compound	case	functional	CO adsorption energy (HSE06+D4) [eV]
chalcopyrite CuGaTe2	(110) face	the study of adsorption in HSE06+D4 (starting from r²SCAN's structures)	-0.63